DFT results

| Compound | System | Method | Remark | Energy of the proposed path's top less that on the clean surface, both relative to the gas [eV] |
|---|---|---|---|---|
| Co(CO)4* → Co(CO)3* + CO* over CoSi(100) terminated by Co and Si, CH3 precoverage 5.1 nm⁻² | surface cell area 1.17 nm² | rev-vdW-DF2 | this method missed its lab check on clean surfaces' barriers; the barrier may be too low, as DFT didn't follow the whole path; no saddle was found on the path; the clean surface's value is doubtful | 0.58 |
| dissociation of adsorbed Mo((CH3)3CN)2Cl2 into Mo((CH3)3CN)2Cl* plus Cl* on molybdenum ((110) facet) preloaded with 24.0 B per square nanometre | surface cell area 1.75 nm² | RPBE//rev-vdW-DF2 | the barrier may be far too high, as the path may not begin at the reactant's lowest pose; the search may have missed a lower arrangement of the layer; no saddle was found on the path; the clean surface's value is doubtful | 2.41 |
| reaction AlH3(N(CH3)3)* → AlH3* + N(CH3)3* on Al/Ni-terminated NiAl(110) precovered with 3.2 PF3 per nm² | surface cell area 0.94 nm² | RPBE//rev-vdW-DF2 | no saddle was found on the path; the clean surface's value is doubtful | 0.20 |